DFT results

We ran DFT (r2SCAN) on a neutral germanium vacancy defect (Va_Ge) in V₅Ge₃B (P6₃/mcm) (Ge-rich chemical potentials) (remark: ends as V on Ge's site beside a vacancy of V) and found that its defect formation energy is 3.00 eV.
We ran DFT (r2SCAN) on the (010) surface of Sr3CaSn4O12 (Pm) (ending in Sr2O2 over 2 O, from the bulk band edges) and found that its ionisation energy is 4.35 eV.
We ran DFT (r2SCAN) on a (101̄7) slab of Sc₄SeS₂ (R3̄m) (terminated by Sc over S) and found that its isotropic surface stress f (tensile positive) is 1.5 N/m.
When Co on Cu's site in CuAsO4 (C2/m) (in equilibrium with the phases into which the crystal would decompose) is calculated with r2SCAN+rVV10 with HSE06 band edges (remark: further charges may be stable), the formation energy E_f of the defect with charge +2 for a Fermi level at the top of the valence band is 0.34 eV, the formation energy E_f of the defect with charge +1 for a Fermi level at the top of the valence band is -0.25 eV and the formation energy E_f of the defect with charge 0 for a Fermi level at the top of the valence band is 0.64 eV.
We ran DFT (r2SCAN) on the (001) surface of CaTa2O6 (C2/m) (ending in half a plane of Ca over O) and found that its theoretical Eg,surf is 4.75 eV.
When Cr on Sb's site in SrSb2F12 (P-1) is calculated with DD-RSH-CAM, the (−3/−2) thermodynamic transition level above the valence band edge is 11.49 eV and the (−3/−2) thermodynamic transition level below the conduction band edge is 0.05 eV.
When Cl on O's site in α-Al2O3 (R-3c) (in the growth that favours it most) is calculated with r2SCAN with HSE06 band edges (remark: further charges may be stable), the formation energy E_f of the defect with charge +1 for a Fermi level at the top of the valence band is -0.94 eV and the formation energy E_f of the defect with charge -1 for a Fermi level at the top of the valence band is 15.20 eV.
When interstitial Au in B-Ta2O5 (C2/c) (in the growth that favours it most) is calculated with r2SCAN with HSE06 band edges (remark: further charges may be stable), the formation energy for EF in the middle of the band gap is 3.01 eV.
When an indium vacancy defect (Vac_In) in InCd₂AgS₄ (I4̄2m) (in the growth limit that most favours this defect) is calculated with r2SCAN+rVV10 with HSE06 band edges (remark: further charges may be stable), the formation energy for EF in the middle of the band gap is 2.76 eV.
We ran DFT (r2SCAN) on a (112̄0) slab of GaAuMg (P6̄2m) (terminated by 2 Ga over 3 Au) and found that its work function is 4.26 eV.
We ran DFT (r2SCAN) on a (111) slab of antiperovskite RhFe₃N (terminated by Fe₃Rh over N) and found that its work function is 4.71 eV.
We ran r2SCAN with HSE06 band edges on nitrogen replacing oxygen (N_O) in y-Y₂Si₂O₇ (Wyckoff 2e, x = 0.99, y = 0.25, z = 0.34) and found that its photoluminescence linewidth at 300 K for recombination of a conduction-band electron with the defect in charge state 0 is 0.79 eV.
When the (101) surface of Hf2Ga (I4/mcm) (ending in Hf over Ga) is calculated with DFT (r2SCAN), the isotropic surface stress f (tensile positive) is 2.2 N/m.
When an interstitial hydrogen atom (Hᵢ) in B1 YN (in the growth limit that most favours this defect) is calculated with r2SCAN with HSE06 band edges, the formation energy for EF in the middle of the band gap is 0.57 eV.
We ran r2SCAN+rVV10 on a (100) slab of BiKP₂S₇ (P2₁/c) (terminated by KS₂ over S) and found that its theoretical Eg,surf is 2.66 eV.
When a (110) slab of ZnCa₂N₂ (I4/mmm) (terminated by ZnCa2N2 over ZnCa2N2) is calculated with DFT (r2SCAN), the E_surf is 0.69 J m-2.
We ran r2SCAN with HSE06 band edges on carbon replacing nitrogen (C_N) in ZnSr₂N₂ (I4/mmm) (in the growth limit that most favours this defect) (remark: further charges may be stable) and found that its formation energy E_f of the defect with charge 0 for a Fermi level at the top of the valence band is 2.77 eV and its formation energy E_f of the defect with charge -1 for a Fermi level at the top of the valence band is 3.88 eV.
We ran r2SCAN with HSE06 band edges on silicon replacing aluminum (Si_Al) in SnAl₄O₇ (Pmn2₁) (Wyckoff site 4b, x = 0.12, y = 0.17, z = 0, growth conditions minimizing the defect formation energy) and found that its formation energy E_f of the defect with charge +1 for a Fermi level at the top of the valence band is -1.98 eV, its formation energy E_f of the defect with charge 0 for a Fermi level at the top of the valence band is 1.87 eV and its formation energy E_f of the defect with charge -1 for a Fermi level at the top of the valence band is 6.72 eV.
When the (10-10) surface of Nb5Si3 (P63/mcm) (ending in Si over Nb) is calculated with DFT (r2SCAN), the vertical relaxation of surface silicon (negative towards the centre of the slab) is -0.02 Å.
When a selenium vacancy defect (Vac_Se) in ordered ZnSe₀.₈S₀.₂ (R3m) (3a site at x = 0, y = 0, z = 0.95, growth conditions giving the lowest defect formation energy) is calculated with r2SCAN with HSE06 band edges (remark: further charges may be stable), the formation energy E_f of the defect with charge +2 for a Fermi level at the top of the valence band is -0.44 eV, the formation energy E_f of the defect with charge +1 for a Fermi level at the top of the valence band is 1.29 eV, the formation energy E_f of the defect with charge 0 for a Fermi level at the top of the valence band is 2.12 eV, the formation energy E_f of the defect with charge -1 for a Fermi level at the top of the valence band is 4.43 eV and the formation energy E_f of the defect with charge -2 for a Fermi level at the top of the valence band is 6.56 eV.
We ran r2SCAN+rVV10 with HSE06 band edges on an antimony antisite on the aluminum site (Sb_Al) in ordered In₀.₅Al₀.₅Sb (R3m) (in the growth limit that most favours this defect) and found that its formation energy for EF in the middle of the band gap is 1.43 eV.
When arsenic replacing nitrogen next to an interstitial hydrogen atom (As_N–Hᵢ) in wurtzite GaN is calculated with hybrid DFT (HSE06), the binding energy Eb (As_N× + Hᵢ• → (As_N-Hᵢ)•, positive if bound) is 0.09 eV and the binding energy Eb (As_N× + Hᵢ′ → (As_N-Hᵢ)′, positive if bound) is 0.41 eV.
We ran DFT (r2SCAN) on monoclinic MnBiO₃ (C2/c) and found that its total spin moment (SOC included) is 3.99 μB per formula unit.
When a (112̄1) slab of In₃ZnPd₂La₃ (P6̄2m) (terminated by ZnIn over La) is calculated with DFT (r2SCAN), the work function is 3.72 eV.